Computed values

[ωB97X-D3(BJ)] first-order saddle point for formation of SiCl(CH2)(CH3)2 and HBr from SiCl(CH3)3 and atomic Br via gas-phase abstraction, doublet pathway: magnitude of the imaginary frequency = 82 cm-1, total Hirshfeld charge on the first reactant's atoms = 0.14 e, net spin population on the first reactant's atoms = 0.86